Calculated properties

r²SCAN run on Cu2SiS3 (Cmc21, No. 36), at a temperature of 600 K finished: median mean free path of heat carriers = 88 nm, median group velocity v_g of the heat carriers = 2.8 km/s, median lifetime of heat-carrying phonons = 30 ps